Relaxed structures from a DFT study of SiHI2 adsorbed on Si-terminated MnP-type RhSi(011) (axes b < a < c) precovered with 4.4 CH2CHCH2 per nm²

They can include metastable forms and reference structures, such as a clean host or a free molecule. Learned potentials proposed many of the starting structures, and made any amorphous part.

A slab (C21H36I2Rh48Si49), relaxed in rev-vdW-DF2 with the first 48 atoms held:
156
Lattice="13.2151 0 0 -5.5688 11.9845 0 0 0 25" pbc="T T F"
Si 12.645 1.027 6
Si 5.431 1.414 6
Si 7.949 4.023 6
Si 0.735 4.41 6
Si 3.253 7.019 6
Si 9.255 7.406 6
Si -1.443 10.016 6
Si 4.559 10.403 6
Rh 10.353 0.718 6.726
Rh 1.421 2.201 6.726
Rh 5.657 3.714 6.726
Rh 9.94 5.197 6.726
Rh 0.961 6.71 6.726
Rh 5.244 8.194 6.726
Rh -3.735 9.707 6.726
Rh 0.548 11.19 6.726
Rh 3.475 0.243 6.992
Rh 7.711 1.756 6.992
Rh -1.221 3.239 6.992
Rh 3.015 4.752 6.992
Rh 7.298 6.235 6.992
Rh -1.681 7.748 6.992
Rh 2.602 9.231 6.992
Rh 6.838 10.744 6.992
Si 3.701 2.543 7.718
Si 9.702 2.93 7.718
Si -0.995 5.539 7.718
Si 5.006 5.926 7.718
Si 7.524 8.535 7.718
Si 0.31 8.922 7.718
Si 2.828 11.531 7.718
Si -4.386 11.918 7.718
Si 0.161 2.173 8.795
Si 6.162 2.559 8.795
Si 8.68 5.169 8.795
Si 1.466 5.556 8.795
Si 3.984 8.165 8.795
Si -3.23 8.552 8.795
Si -0.712 11.161 8.795
Si 5.289 11.548 8.795
Rh 6.848 0.35 9.521
Rh 11.084 1.863 9.521
Rh 2.152 3.346 9.521
Rh 6.388 4.859 9.521
Rh -2.544 6.343 9.521
Rh 1.692 7.856 9.521
Rh 5.975 9.339 9.521
Rh -3.004 10.852 9.521
Rh 4.239 1.395 9.699
Rh 8.436 2.934 9.712
Rh -0.448 4.402 9.731
Rh 3.754 5.923 9.724
Rh 8.042 7.39 9.714
Rh -0.946 8.926 9.711
Rh 3.362 10.394 9.812
Rh 7.554 11.906 9.767
Si 9.12 0.739 10.482
Si 1.949 1.089 10.469
Si 4.422 3.714 10.486
Si 10.473 4.061 10.478
Si -0.255 6.682 10.464
Si 5.735 7.075 10.539
Si 8.216 9.715 10.501
Si 1.045 10.093 10.491
Si 2.34 6.748 11.612
Si 4.826 9.365 11.61
Si 5.679 0.431 11.697
Si 11.646 0.837 11.703
Si 0.992 3.42 11.727
Si 6.94 3.788 11.712
Si 9.443 6.39 11.659
Si -2.413 9.827 11.682
Rh -1.701 7.564 12.133
Rh 3.335 0.187 12.165
Rh 7.751 1.585 12.213
Rh -1.362 3.182 12.207
Rh 3.061 4.576 12.237
Rh 7.129 6.133 12.186
Rh 0.696 1.116 12.421
Rh 4.998 2.58 12.422
Rh 9.209 4.131 12.424
Rh 8.851 8.582 12.381
Rh 2.49 9.117 12.408
Rh 6.809 10.546 12.403
Rh -0.158 10.151 12.493
Rh 4.128 11.565 12.478
Rh 0.315 5.595 12.569
Rh 4.563 7.146 12.779
Si 0.48 7.932 12.875
Si -2.059 5.359 13.248
Si 9.927 1.985 13.311
Si 2.706 2.298 13.291
Si -4.081 10.913 13.264
Si 1.801 11.412 13.334
Si 5.28 4.858 13.382
Si 6.777 8.127 13.448
Si 3.596 8.572 14.342
H 4.015 6.792 14.352
C 0.89 5.777 14.843
I 5.355 10.72 14.766
H -0.15 3.921 14.922
C -0.258 5.008 14.925
H 1.879 5.314 14.863
C -1.631 5.553 15.12
C -3.576 10.672 15.128
H 6.694 1.742 15.208
C 10.486 2.142 15.17
C 2.541 2.341 15.207
H 10.952 3.134 15.167
C 5.612 4.352 15.223
H 8.028 5.993 15.206
H 0.858 6.814 15.195
H -2.984 8.552 15.167
C -2.594 9.572 15.243
C 1.64 11.593 15.237
H 0.72 1.082 15.333
H 11.306 1.42 15.316
H 5.279 3.306 15.311
H 6.715 4.334 15.29
H -1.642 6.613 15.407
C 7.083 8.001 15.361
C -1.269 9.771 15.376
H 3.342 1.632 15.504
H -0.575 8.935 15.49
H -0.869 10.78 15.469
H -3.146 11.618 15.482
H 2.696 11.681 15.55
H 2.849 3.327 15.588
C 6.468 0.804 15.725
H -4.498 10.47 15.698
H 1.26 10.668 15.689
C 1.237 1.926 15.809
H -2.236 4.965 15.821
C 8.024 6.919 15.795
H 6.09 7.83 15.816
H 7.427 8.965 15.762
C 9.47 2.067 16.251
H 8.964 4.127 16.342
C 5.025 5.174 16.314
H 5.245 6.243 16.294
H 9.26 1.078 16.672
C 8.796 3.12 16.731
C 5.62 0.814 16.761
I 2.94 8.432 16.776
C 0.661 2.505 16.869
C 8.831 7.031 16.855
H 5.155 1.74 17.104
H 9.484 6.217 17.174
H -0.296 2.155 17.261
C 4.263 4.722 17.318
H -0.182 11.893 17.328
H 1.122 3.359 17.374
H 4.013 3.665 17.429
H 8.045 3.015 17.515
H 8.862 7.945 17.454
H 3.873 5.402 18.077

A slab (C21H36I2Rh48Si49), relaxed in rev-vdW-DF2 with the first 48 atoms held:
156
Lattice="13.2151 0 0 -5.5688 11.9845 0 0 0 25" pbc="T T F"
Si 12.645 1.027 6
Si 5.431 1.414 6
Si 7.949 4.023 6
Si 0.735 4.41 6
Si 3.253 7.019 6
Si 9.255 7.406 6
Si -1.443 10.016 6
Si 4.559 10.403 6
Rh 10.353 0.718 6.726
Rh 1.421 2.201 6.726
Rh 5.657 3.714 6.726
Rh 9.94 5.197 6.726
Rh 0.961 6.71 6.726
Rh 5.244 8.194 6.726
Rh -3.735 9.707 6.726
Rh 0.548 11.19 6.726
Rh 3.475 0.243 6.992
Rh 7.711 1.756 6.992
Rh -1.221 3.239 6.992
Rh 3.015 4.752 6.992
Rh 7.298 6.235 6.992
Rh -1.681 7.748 6.992
Rh 2.602 9.231 6.992
Rh 6.838 10.744 6.992
Si 3.701 2.543 7.718
Si 9.702 2.93 7.718
Si -0.995 5.539 7.718
Si 5.006 5.926 7.718
Si 7.524 8.535 7.718
Si 0.31 8.922 7.718
Si 2.828 11.531 7.718
Si -4.386 11.918 7.718
Si 0.161 2.173 8.795
Si 6.162 2.559 8.795
Si 8.68 5.169 8.795
Si 1.466 5.556 8.795
Si 3.984 8.165 8.795
Si -3.23 8.552 8.795
Si -0.712 11.161 8.795
Si 5.289 11.548 8.795
Rh 6.848 0.35 9.521
Rh 11.084 1.863 9.521
Rh 2.152 3.346 9.521
Rh 6.388 4.859 9.521
Rh -2.544 6.343 9.521
Rh 1.692 7.856 9.521
Rh 5.975 9.339 9.521
Rh -3.004 10.852 9.521
Rh 4.236 1.4 9.699
Rh 8.436 2.93 9.704
Rh -0.44 4.41 9.744
Rh 3.752 5.907 9.749
Rh 8.049 7.389 9.72
Rh -0.939 8.946 9.738
Rh 7.56 11.913 9.718
Rh 3.373 10.399 9.87
Si -0.292 6.713 10.423
Si 9.128 0.733 10.508
Si 1.951 1.074 10.452
Si 4.409 3.708 10.519
Si 10.473 4.07 10.456
Si 5.748 7.084 10.543
Si 8.241 9.707 10.484
Si 1.052 10.098 10.525
Si 2.362 6.788 11.55
Si 5.664 0.405 11.653
Si 11.639 0.797 11.691
Si 0.985 3.369 11.695
Si 6.931 3.792 11.697
Si 9.463 6.377 11.703
Si 4.834 9.382 11.717
Si -2.423 9.792 11.705
Rh 3.321 0.149 12.149
Rh 7.728 1.583 12.191
Rh -1.369 3.155 12.184
Rh 7.136 6.152 12.222
Rh -1.716 7.528 12.162
Rh 6.875 10.544 12.235
Rh 2.999 4.595 12.344
Rh 0.694 1.108 12.401
Rh 4.978 2.57 12.434
Rh 9.192 4.129 12.385
Rh 0.302 5.568 12.426
Rh 8.859 8.57 12.414
Rh 2.482 9.068 12.51
Rh -0.177 10.123 12.567
Rh 4.134 11.536 12.575
Rh 4.578 7.148 12.709
Si 0.438 7.908 12.879
Si 9.916 2.026 13.205
Si 2.73 2.191 13.312
Si 5.311 4.849 13.342
Si -1.981 5.267 13.28
Si -4.123 10.901 13.287
Si 1.834 11.422 13.307
Si 6.702 8.255 13.399
H 4.394 6.966 14.441
Si 2.985 7.842 14.384
C 5.19 11.169 14.643
H 6.261 11.373 14.555
H -1.128 11.7 14.616
I 1.726 5.515 14.793
H -1.659 9.301 14.842
H 4.894 10.146 14.847
C -0.314 10.983 14.772
H 8.49 6.342 14.934
C -0.628 9.64 14.869
C 9.901 0.199 15.027
C 10.251 1.63 15.065
H 0.398 2.891 15.084
H 7.595 3.831 15.141
C 1.044 11.534 15.057
C 2.529 2.298 15.234
C 5.542 4.626 15.239
C -2.09 5.189 15.21
C -4.02 10.986 15.206
H 11.312 1.814 15.281
C 6.627 8.437 15.326
H 0.085 8.947 15.329
H 6.577 0.595 15.393
H 10.102 4.824 15.407
H 3.349 11.902 15.402
H 3.072 3.207 15.54
H -1.401 4.386 15.526
H -5.028 11.365 15.47
H -3.341 11.806 15.469
C 6.629 3.693 15.646
H 5.782 5.633 15.614
H -2.413 7.32 15.629
H 5.565 8.505 15.607
H 7.032 9.435 15.572
H 3.083 1.465 15.7
H 9.609 2.225 15.729
C 1.112 2.355 15.724
H 4.583 4.328 15.691
H -4.025 8.814 15.656
H 1.575 10.914 15.797
C -1.823 6.453 15.943
C 8.162 6.512 15.965
C -3.709 9.787 16.038
C 7.26 7.448 16.256
C 6.521 2.748 16.588
H 8.575 5.869 16.743
I 3.003 8.563 16.822
C 0.655 1.8 16.852
H 7.374 2.13 16.878
C -0.926 6.606 16.926
H 5.583 2.573 17.121
H -0.391 1.895 17.152
C -3.091 9.827 17.224
H -0.325 5.768 17.288
H 6.951 7.562 17.305
H -0.774 7.571 17.413
H 1.307 1.23 17.52
H -2.74 10.767 17.66
H -2.91 8.915 17.796

A slab (C21H36I2Rh48Si49), relaxed in rev-vdW-DF2 with the first 48 atoms held:
156
Lattice="13.2151 0 0 -5.5688 11.9845 0 0 0 25" pbc="T T F"
Si 12.645 1.027 6
Si 5.431 1.414 6
Si 7.949 4.023 6
Si 0.735 4.41 6
Si 3.253 7.019 6
Si 9.255 7.406 6
Si -1.443 10.016 6
Si 4.559 10.403 6
Rh 10.353 0.718 6.726
Rh 1.421 2.201 6.726
Rh 5.657 3.714 6.726
Rh 9.94 5.197 6.726
Rh 0.961 6.71 6.726
Rh 5.244 8.194 6.726
Rh -3.735 9.707 6.726
Rh 0.548 11.19 6.726
Rh 3.475 0.243 6.992
Rh 7.711 1.756 6.992
Rh -1.221 3.239 6.992
Rh 3.015 4.752 6.992
Rh 7.298 6.235 6.992
Rh -1.681 7.748 6.992
Rh 2.602 9.231 6.992
Rh 6.838 10.744 6.992
Si 3.701 2.543 7.718
Si 9.702 2.93 7.718
Si -0.995 5.539 7.718
Si 5.006 5.926 7.718
Si 7.524 8.535 7.718
Si 0.31 8.922 7.718
Si 2.828 11.531 7.718
Si -4.386 11.918 7.718
Si 0.161 2.173 8.795
Si 6.162 2.559 8.795
Si 8.68 5.169 8.795
Si 1.466 5.556 8.795
Si 3.984 8.165 8.795
Si -3.23 8.552 8.795
Si -0.712 11.161 8.795
Si 5.289 11.548 8.795
Rh 6.848 0.35 9.521
Rh 11.084 1.863 9.521
Rh 2.152 3.346 9.521
Rh 6.388 4.859 9.521
Rh -2.544 6.343 9.521
Rh 1.692 7.856 9.521
Rh 5.975 9.339 9.521
Rh -3.004 10.852 9.521
Rh 4.239 1.396 9.699
Rh 8.438 2.934 9.714
Rh -0.448 4.4 9.73
Rh 3.755 5.925 9.73
Rh 8.045 7.39 9.713
Rh -0.947 8.927 9.702
Rh 3.362 10.395 9.804
Rh 7.553 11.906 9.765
Si 9.122 0.738 10.48
Si 1.947 1.089 10.469
Si 4.419 3.715 10.491
Si 10.473 4.062 10.481
Si -0.254 6.681 10.453
Si 5.743 7.073 10.533
Si 8.214 9.715 10.504
Si 1.04 10.096 10.487
Si 2.335 6.741 11.615
Si 4.827 9.362 11.606
Si 5.678 0.431 11.694
Si 11.647 0.832 11.709
Si 0.988 3.424 11.733
Si 6.941 3.784 11.712
Si 9.451 6.38 11.679
Si -2.418 9.824 11.679
Rh -1.708 7.565 12.102
Rh 3.334 0.182 12.16
Rh 7.752 1.581 12.211
Rh -1.357 3.187 12.21
Rh 3.055 4.569 12.247
Rh 7.132 6.128 12.187
Rh 0.695 1.114 12.423
Rh 4.997 2.578 12.423
Rh 9.207 4.123 12.432
Rh 8.85 8.577 12.38
Rh 2.484 9.117 12.371
Rh 6.807 10.537 12.407
Rh -0.162 10.153 12.495
Rh 4.125 11.556 12.475
Rh 0.31 5.624 12.597
Rh 4.559 7.134 12.758
Si 0.471 7.943 12.869
Si 9.936 1.976 13.31
Si 2.712 2.276 13.299
Si -2.04 5.33 13.255
Si -4.085 10.907 13.263
Si 1.802 11.41 13.331
Si 5.285 4.853 13.381
Si 6.773 8.123 13.443
H 4.014 6.762 14.324
Si 3.548 8.534 14.312
H 0.487 3.848 14.776
C 0.793 4.892 14.767
I 5.286 10.677 14.786
H 1.853 5.103 14.931
C -0.143 5.879 15.004
H 11.087 3.048 15.146
C -1.621 5.647 15.107
H -2.937 8.538 15.124
C -3.59 10.637 15.126
H 6.728 1.747 15.202
C 10.508 2.116 15.166
C 2.573 2.233 15.223
C 5.616 4.352 15.222
C -2.577 9.566 15.226
C 1.653 11.591 15.237
H 0.716 1.023 15.301
H 5.298 3.301 15.307
H 6.72 4.347 15.294
H 8.015 6.002 15.251
H 0.23 6.868 15.294
H 11.234 1.311 15.354
C 7.044 7.998 15.363
C -1.26 9.805 15.37
H 3.36 1.487 15.461
H -2.152 6.532 15.482
H -0.539 8.993 15.478
H -0.895 10.826 15.486
H -3.193 11.583 15.514
H 2.712 11.663 15.546
C 6.5 0.813 15.727
H 2.914 3.186 15.652
H -4.512 10.392 15.677
H 1.261 10.673 15.693
C 1.266 1.818 15.821
H -1.847 4.799 15.771
C 7.993 6.936 15.824
H 6.044 7.807 15.791
H 7.359 8.968 15.775
C 9.452 2.178 16.208
H 9.156 4.277 16.217
C 5.014 5.16 16.315
H 5.202 6.236 16.291
H 9.124 1.228 16.644
C 8.866 3.307 16.628
I 2.709 8.267 16.671
C 5.666 0.835 16.775
C 0.713 2.354 16.916
C 8.781 7.074 16.896
H 5.213 1.766 17.117
H 9.433 6.27 17.241
H -0.251 2.008 17.294
C 4.275 4.69 17.327
H -0.136 11.918 17.348
H 8.078 3.302 17.382
H 4.056 3.627 17.446
H 1.199 3.166 17.464
H 8.792 7.998 17.48
H 3.872 5.361 18.088

A slab (C21H36I2Rh48Si49), relaxed in rev-vdW-DF2 with the first 48 atoms held:
156
Lattice="13.2151 0 0 -5.5688 11.9845 0 0 0 25" pbc="T T F"
Si 12.645 1.027 6
Si 5.431 1.414 6
Si 7.949 4.023 6
Si 0.735 4.41 6
Si 3.253 7.019 6
Si 9.255 7.406 6
Si -1.443 10.016 6
Si 4.559 10.403 6
Rh 10.353 0.718 6.726
Rh 1.421 2.201 6.726
Rh 5.657 3.714 6.726
Rh 9.94 5.197 6.726
Rh 0.961 6.71 6.726
Rh 5.244 8.194 6.726
Rh -3.735 9.707 6.726
Rh 0.548 11.19 6.726
Rh 3.475 0.243 6.992
Rh 7.711 1.756 6.992
Rh -1.221 3.239 6.992
Rh 3.015 4.752 6.992
Rh 7.298 6.235 6.992
Rh -1.681 7.748 6.992
Rh 2.602 9.231 6.992
Rh 6.838 10.744 6.992
Si 3.701 2.543 7.718
Si 9.702 2.93 7.718
Si -0.995 5.539 7.718
Si 5.006 5.926 7.718
Si 7.524 8.535 7.718
Si 0.31 8.922 7.718
Si 2.828 11.531 7.718
Si -4.386 11.918 7.718
Si 0.161 2.173 8.795
Si 6.162 2.559 8.795
Si 8.68 5.169 8.795
Si 1.466 5.556 8.795
Si 3.984 8.165 8.795
Si -3.23 8.552 8.795
Si -0.712 11.161 8.795
Si 5.289 11.548 8.795
Rh 6.848 0.35 9.521
Rh 11.084 1.863 9.521
Rh 2.152 3.346 9.521
Rh 6.388 4.859 9.521
Rh -2.544 6.343 9.521
Rh 1.692 7.856 9.521
Rh 5.975 9.339 9.521
Rh -3.004 10.852 9.521
Rh 4.239 1.395 9.7
Rh 8.436 2.933 9.712
Rh -0.448 4.402 9.731
Rh 3.754 5.923 9.724
Rh 8.042 7.39 9.714
Rh -0.946 8.925 9.71
Rh 3.363 10.394 9.812
Rh 7.554 11.906 9.767
Si 9.12 0.739 10.482
Si 1.949 1.088 10.469
Si 4.421 3.714 10.486
Si 10.473 4.061 10.477
Si -0.255 6.681 10.465
Si 5.735 7.075 10.539
Si 8.216 9.714 10.501
Si 1.046 10.092 10.488
Si 2.338 6.747 11.612
Si 4.825 9.364 11.611
Si 5.678 0.431 11.697
Si 11.645 0.836 11.702
Si 0.99 3.42 11.728
Si 6.939 3.787 11.712
Si 9.442 6.39 11.658
Si -2.415 9.827 11.683
Rh -1.702 7.564 12.132
Rh 3.334 0.186 12.166
Rh 7.75 1.585 12.214
Rh -1.363 3.182 12.207
Rh 3.06 4.575 12.237
Rh 7.128 6.132 12.186
Rh 0.694 1.116 12.42
Rh 4.996 2.58 12.422
Rh 9.207 4.13 12.423
Rh 8.849 8.582 12.382
Rh 2.489 9.116 12.407
Rh 6.808 10.546 12.403
Rh -0.158 10.15 12.487
Rh 4.126 11.564 12.478
Rh 0.313 5.595 12.569
Rh 4.563 7.145 12.779
Si 0.479 7.932 12.877
Si -2.061 5.359 13.247
Si 9.926 1.984 13.31
Si 2.705 2.298 13.291
Si -4.083 10.913 13.265
Si 1.799 11.41 13.332
Si 5.28 4.857 13.382
Si 6.776 8.125 13.449
Si 3.595 8.57 14.342
H 4.013 6.79 14.351
C 0.881 5.778 14.847
I 5.355 10.719 14.766
H -0.161 3.924 14.927
C -0.268 5.01 14.929
H 1.869 5.313 14.868
C -1.641 5.556 15.12
C -3.585 10.679 15.131
H 6.673 1.728 15.213
C 10.486 2.139 15.169
C 2.539 2.344 15.207
H 10.933 3.139 15.172
C 5.611 4.347 15.222
H 8.014 5.984 15.2
H 0.85 6.815 15.198
H -3.038 8.547 15.195
C 1.626 11.581 15.234
H 0.718 1.086 15.335
H 11.318 1.43 15.306
H 5.272 3.303 15.311
H 6.715 4.322 15.288
C -2.626 9.56 15.261
H -1.654 6.616 15.405
C 7.082 7.999 15.362
C -1.299 9.733 15.395
H 3.34 1.633 15.503
H -0.621 8.885 15.514
H -0.878 10.735 15.474
H -3.135 11.62 15.476
H 2.849 3.329 15.587
H 2.681 11.668 15.555
C 6.449 0.786 15.725
H -4.512 10.504 15.702
H 1.245 10.652 15.678
C 1.236 1.93 15.81
H -2.25 4.97 15.818
C 8.01 6.904 15.798
H 6.089 7.844 15.82
H 7.441 8.96 15.759
C 9.474 2.038 16.252
C 5.03 5.172 16.313
H 5.252 6.241 16.291
H 8.941 4.09 16.366
H 9.281 1.042 16.663
C 8.788 3.077 16.745
C 5.597 0.788 16.759
I 2.941 8.429 16.776
C 0.661 2.511 16.869
C 8.805 7 16.868
H 5.127 1.711 17.103
H 9.448 6.179 17.187
H -0.296 2.162 17.263
C 4.27 4.723 17.32
H -0.204 11.865 17.321
H 1.122 3.365 17.373
H 4.019 3.666 17.434
H 8.041 2.953 17.53
H 8.836 7.909 17.476
H 3.884 5.404 18.08

A slab (C21H36I2Rh48Si49), relaxed in rev-vdW-DF2 with the first 48 atoms held:
156
Lattice="13.2151 0 0 -5.5688 11.9845 0 0 0 25" pbc="T T F"
Si 12.645 1.027 6
Si 5.431 1.414 6
Si 7.949 4.023 6
Si 0.735 4.41 6
Si 3.253 7.019 6
Si 9.255 7.406 6
Si -1.443 10.016 6
Si 4.559 10.403 6
Rh 10.353 0.718 6.726
Rh 1.421 2.201 6.726
Rh 5.657 3.714 6.726
Rh 9.94 5.197 6.726
Rh 0.961 6.71 6.726
Rh 5.244 8.194 6.726
Rh -3.735 9.707 6.726
Rh 0.548 11.19 6.726
Rh 3.475 0.243 6.992
Rh 7.711 1.756 6.992
Rh -1.221 3.239 6.992
Rh 3.015 4.752 6.992
Rh 7.298 6.235 6.992
Rh -1.681 7.748 6.992
Rh 2.602 9.231 6.992
Rh 6.838 10.744 6.992
Si 3.701 2.543 7.718
Si 9.702 2.93 7.718
Si -0.995 5.539 7.718
Si 5.006 5.926 7.718
Si 7.524 8.535 7.718
Si 0.31 8.922 7.718
Si 2.828 11.531 7.718
Si -4.386 11.918 7.718
Si 0.161 2.173 8.795
Si 6.162 2.559 8.795
Si 8.68 5.169 8.795
Si 1.466 5.556 8.795
Si 3.984 8.165 8.795
Si -3.23 8.552 8.795
Si -0.712 11.161 8.795
Si 5.289 11.548 8.795
Rh 6.848 0.35 9.521
Rh 11.084 1.863 9.521
Rh 2.152 3.346 9.521
Rh 6.388 4.859 9.521
Rh -2.544 6.343 9.521
Rh 1.692 7.856 9.521
Rh 5.975 9.339 9.521
Rh -3.004 10.852 9.521
Rh 4.239 1.397 9.701
Rh 8.449 2.949 9.73
Rh 3.755 5.921 9.723
Rh 8.043 7.389 9.71
Rh -0.948 8.929 9.705
Rh -0.447 4.409 9.778
Rh 3.366 10.395 9.803
Rh 7.557 11.898 9.767
Si -0.263 6.7 10.424
Si 9.119 0.739 10.477
Si 1.95 1.08 10.474
Si 4.425 3.714 10.486
Si 5.736 7.081 10.529
Si 8.22 9.706 10.512
Si 1.051 10.098 10.465
Si 10.453 4.066 10.563
Si 2.348 6.749 11.604
Si 4.83 9.365 11.607
Si 5.678 0.43 11.68
Si 11.666 0.808 11.675
Si 0.97 3.379 11.725
Si 6.955 3.79 11.7
Si 9.434 6.343 11.667
Si -2.427 9.799 11.678
Rh -1.715 7.535 12.106
Rh 3.34 0.163 12.167
Rh 7.744 1.579 12.195
Rh 3.04 4.554 12.223
Rh 7.108 6.13 12.179
Rh -1.378 3.154 12.28
Rh 0.699 1.084 12.433
Rh 4.999 2.578 12.419
Rh 8.84 8.548 12.39
Rh 2.484 9.122 12.374
Rh -0.159 10.15 12.448
Rh 6.814 10.531 12.419
Rh 0.329 5.593 12.532
Rh 4.126 11.557 12.473
Rh 9.195 4.131 12.63
Rh 4.537 7.149 12.751
Si 0.463 7.946 12.845
Si 9.97 1.908 13.291
Si 2.719 2.242 13.305
Si -1.973 5.329 13.278
Si -4.049 10.871 13.29
Si 1.807 11.412 13.311
Si 5.274 4.881 13.37
Si 6.746 8.128 13.455
H 4.028 6.811 14.343
Si 3.567 8.57 14.317
H 0.773 3.916 14.746
C 1.019 4.972 14.669
H 7.619 2.671 14.764
H 7.818 5.115 14.807
H 2.068 5.26 14.775
H -2.596 8.629 14.758
I 5.39 10.778 14.791
C 8.599 3.127 14.933
C 8.708 4.5 14.914
C 0.026 5.905 14.913
H 5.137 0.587 15.089
H 0.559 0.917 15.082
H 5.621 3.278 15.147
C -1.419 5.563 15.115
C -3.625 10.54 15.146
C 2.419 2.116 15.232
C 9.719 2.175 15.181
C 5.201 4.298 15.225
H 0.335 6.925 15.173
C 1.477 11.483 15.203
H 4.11 4.164 15.303
H 6.423 6.689 15.28
C -2.508 9.569 15.317
H 9.567 4.986 15.369
C 6.812 7.719 15.351
H 1.075 10.48 15.428
H 3.134 1.309 15.488
H 8.973 7.304 15.467
H -4.551 10.12 15.575
C 6.068 0.521 15.668
H 9.405 1.28 15.73
C 1.04 1.724 15.653
H 10.596 2.638 15.653
H -1.516 4.611 15.664
H -1.953 6.357 15.659
H -3.406 11.471 15.685
H 2.747 3.003 15.793
H 2.43 11.575 15.751
C 8.123 7.684 16.047
H 6.071 8.256 15.962
C -1.419 9.756 16.074
H -0.652 8.982 16.16
C 5.678 4.936 16.483
H 6.759 5.015 16.639
H -1.259 10.672 16.647
C 6.233 1.302 16.743
C 0.344 2.277 16.654
I 2.765 8.34 16.694
H -0.657 1.925 16.908
H 5.468 2.009 17.068
H 7.144 1.253 17.347
H 0.756 3.089 17.261
C 8.32 8.053 17.317
H 3.779 5.264 17.379
C 4.866 5.343 17.465
H 9.306 8.001 17.781
H 7.5 8.442 17.928
H 5.258 5.779 18.386

A slab (C21H35Rh48Si48), relaxed in rev-vdW-DF2 with the first 48 atoms held:
152
Lattice="13.2151 0 0 -5.5688 11.9845 0 0 0 25" pbc="T T F"
Si 12.645 1.027 6
Si 5.431 1.414 6
Si 7.949 4.023 6
Si 0.735 4.41 6
Si 3.253 7.019 6
Si 9.255 7.406 6
Si -1.443 10.016 6
Si 4.559 10.403 6
Rh 10.353 0.718 6.726
Rh 1.421 2.201 6.726
Rh 5.657 3.714 6.726
Rh 9.94 5.197 6.726
Rh 0.961 6.71 6.726
Rh 5.244 8.194 6.726
Rh -3.735 9.707 6.726
Rh 0.548 11.19 6.726
Rh 3.475 0.243 6.992
Rh 7.711 1.756 6.992
Rh -1.221 3.239 6.992
Rh 3.015 4.752 6.992
Rh 7.298 6.235 6.992
Rh -1.681 7.748 6.992
Rh 2.602 9.231 6.992
Rh 6.838 10.744 6.992
Si 3.701 2.543 7.718
Si 9.702 2.93 7.718
Si -0.995 5.539 7.718
Si 5.006 5.926 7.718
Si 7.524 8.535 7.718
Si 0.31 8.922 7.718
Si 2.828 11.531 7.718
Si -4.386 11.918 7.718
Si 0.161 2.173 8.795
Si 6.162 2.559 8.795
Si 8.68 5.169 8.795
Si 1.466 5.556 8.795
Si 3.984 8.165 8.795
Si -3.23 8.552 8.795
Si -0.712 11.161 8.795
Si 5.289 11.548 8.795
Rh 6.848 0.35 9.521
Rh 11.084 1.863 9.521
Rh 2.152 3.346 9.521
Rh 6.388 4.859 9.521
Rh -2.544 6.343 9.521
Rh 1.692 7.856 9.521
Rh 5.975 9.339 9.521
Rh -3.004 10.852 9.521
Rh 4.236 1.389 9.697
Rh 8.433 2.933 9.712
Rh -0.452 4.394 9.707
Rh 3.742 5.926 9.707
Rh 8.063 7.395 9.717
Rh 7.558 11.91 9.718
Rh -0.944 8.953 9.75
Rh 3.389 10.414 9.787
Si 10.466 4.085 10.443
Si 9.119 0.728 10.506
Si 1.946 1.078 10.456
Si 4.426 3.71 10.462
Si -0.292 6.715 10.463
Si 5.771 7.075 10.475
Si 8.237 9.702 10.508
Si 1.079 10.07 10.528
Si 5.653 0.38 11.667
Si 11.634 0.798 11.687
Si 0.98 3.412 11.717
Si 6.931 3.791 11.718
Si 9.484 6.425 11.723
Si 2.304 6.772 11.662
Si 4.782 9.373 11.749
Si -2.459 9.798 11.719
Rh 3.291 0.177 12.177
Rh 7.721 1.574 12.205
Rh -1.372 3.179 12.154
Rh 3.038 4.563 12.177
Rh 7.143 6.146 12.179
Rh -1.691 7.555 12.221
Rh 6.846 10.547 12.232
Rh 2.417 9.131 12.279
Rh 0.674 1.131 12.384
Rh 4.986 2.561 12.394
Rh 9.2 4.148 12.381
Rh 0.306 5.595 12.417
Rh 4.527 7.091 12.43
Rh 8.82 8.599 12.481
Rh 4.133 11.556 12.547
Rh -0.237 10.1 12.551
Si 0.541 7.882 13.059
Si 9.92 2.037 13.196
Si 2.693 2.314 13.274
Si 5.232 4.874 13.283
Si -1.98 5.296 13.269
Si 6.554 8.216 13.328
Si -4.175 10.938 13.31
Si 1.843 11.35 13.258
H -0.977 11.858 14.543
H 6.1 11.213 14.646
C -0.293 11.022 14.736
H -1.881 9.551 14.785
C 5.012 11.165 14.756
C -0.812 9.747 14.85
H 4.564 10.187 14.918
H 0.345 3.389 15.011
H 8.881 7.286 15.047
C 1.123 11.376 15.048
C 9.871 0.306 15.106
C 10.363 1.686 15.052
H 7.675 4.277 15.136
H 11.453 1.773 15.155
C 2.427 2.723 15.153
H 2.847 3.741 15.218
C 5.514 4.691 15.179
C -2.058 5.257 15.208
C 6.238 8.259 15.241
C -3.985 11.275 15.21
H 0.767 0.029 15.346
H -0.218 8.967 15.333
H -3.05 11.847 15.327
H 8.838 0.177 15.427
H 5.163 8.037 15.377
H 6.772 0.38 15.521
H -1.561 4.31 15.475
H 10.091 5.159 15.465
H 5.605 5.725 15.545
C 1.016 2.776 15.626
C 6.727 3.916 15.556
H 4.618 4.252 15.642
H 6.36 9.302 15.577
H 9.843 2.377 15.728
H 1.608 10.605 15.67
H 3.047 2.065 15.787
C -1.421 6.413 15.882
H -2.015 7.334 15.924
C 8.325 7.014 15.952
C 7.057 7.383 16.139
H 8.219 9.613 16.236
C -4.09 10.218 16.243
C 6.734 2.844 16.359
H 0.455 5.531 16.375
C -0.179 6.421 16.391
H 7.663 2.332 16.618
C 0.537 2.179 16.724
H 8.858 6.441 16.712
H 5.814 2.458 16.808
H 0.233 7.311 16.871
H -0.504 2.296 17.032
H 6.566 7.075 17.071
C -3.176 9.964 17.188
H -2.246 10.535 17.257
H 1.171 1.56 17.364
H -3.33 9.173 17.924
